Calculated properties

When the reaction CH3C(CH2)(CH3)NH2* → CH3C(CH2)2NH2* + H* on Pt(111) is calculated with RPBE//rev-vdW-DF2 (remark: not checked against measurements), the reaction energy relative to isolated adsorbed species, without coadsorbate interactions is -0.05 eV.
When the etch step (*Si)2(*SiH)Si• + XeF2(g) → (*Si)2(*SiH)SiF + XeF(g) (the dangling bond taking F from XeF2) on H-terminated Si(100)-(2×1) (one H per dimer atom) (computational cell spanning 1.18 nm² in the surface plane) is calculated with HSE06-D3(BJ)//r²SCAN+rVV10 (remark: not checked against measurements; other bonds change too), the reaction energy from separated reactants to separated products is -3.28 eV, the reaction energy before product desorption (relative to isolated reactants) is -6.34 eV and the desorption energy E<sub>des</sub> of the volatile product is 3.06 eV.
We ran r²SCAN+rVV10//rev-vdW-DF2 on the reaction HCHO* → HCO* + H* on Rh(111) precovered with 1.9 acac per nm² (1.57 nm² cell, acac: acetylacetonate) (remark: not checked against measurements; the slab's lower magnetic state isn't used) and found that its reaction energy relative to isolated adsorbed species, without coadsorbate interactions is -0.43 eV.
When Al(CH<sub>3</sub>)<sub>2</sub>BrCl* splitting into Al(CH<sub>3</sub>)BrCl* and CH<sub>3</sub>* on the (110) facet of D0₂₃-ZrAl<sub>3</sub>, Al-terminated is calculated with optB88-vdW//rev-vdW-DF2 (remark: this method puts whole depositions too far uphill), the reaction energy relative to isolated adsorbed species, without coadsorbate interactions is -0.37 eV.
When the surface reaction MoF₆* + SiI₃* → MoF₅* + SiFI₃* on the mixed Mo/Si-terminated (110) surface of tetragonal MoSi₂ is calculated with r²SCAN+rVV10//rev-vdW-DF2 (remark: this method puts whole depositions too far uphill), the reaction energy relative to isolated adsorbed species, without coadsorbate interactions is -1.88 eV.
When transfer of the CH<sub>3</sub>CH(CH<sub>3</sub>)NCHCHNC(CH<sub>3</sub>)CH<sub>3</sub> ligand from adsorbed Ni(CH<sub>3</sub>CH(CH<sub>3</sub>)NCHCHNC(CH<sub>3</sub>)CH<sub>3</sub>) to the Ni(111) surface, giving Ni* and CH<sub>3</sub>CH(CH<sub>3</sub>)NCHCHNC(CH<sub>3</sub>)CH<sub>3</sub>* is calculated with optB88-vdW//rev-vdW-DF2 (remark: this method puts whole depositions too far uphill), the reaction energy relative to isolated adsorbed species, without coadsorbate interactions is 0.26 eV.
We ran PBE0-D3(BJ) on r²SCAN+rVV10 geometries on the reaction In-O + HBr → In-Br + H-O of one molecule with one In-O bond in amorphous In2O3 (at one 2.24 Å bond picked for a low transition state, with the attacked In bonded to 5 O, and the leaving O to 4 In at angles of 97°, 101° and 135° to the bond) (remark: the same calculation in r2SCAN+rVV10 missed its lab check on reaction energies; a learned potential made the glass; other bonds change too; the search is unsure in glasses with a metal; the molecule falls apart with no barrier) and found that its reaction energy ΔE referenced to the isolated molecule and the bare glass, negative if favorable is 0.30 eV.
When CH<sub>3</sub>OH(ads) → CH<sub>3</sub>O(ads) + H(ads) on C54-TiSi<sub>2</sub>(131) (Si/Ti termination, a < b < c) is calculated with rev-vdW-DF2 (remark: not checked against measurements), the reaction energy relative to isolated adsorbed species, without coadsorbate interactions is -0.75 eV.